Simulation summary

r2SCAN meta-GGA run on TiNiB3 in Cmcm finished: unscreened plasma energy of free electrons = 3.42 eV, least unscreened plasma energy over polarisations = 3.26 eV, lowest plasmon = 23.56 eV, sunlight absorbed by an opaque piece = 46 %, daylight through a 10 nm film = 20 %, width of hyperbolic range = 0.00 eV